| crystal | space group | case | functional | work function [eV] |
|---|---|---|---|---|
| Sc-Rh compound Sc3Rh | No. 62 | (010) facet, 4.2 Å thick | r2SCAN+SOC | 2.77 |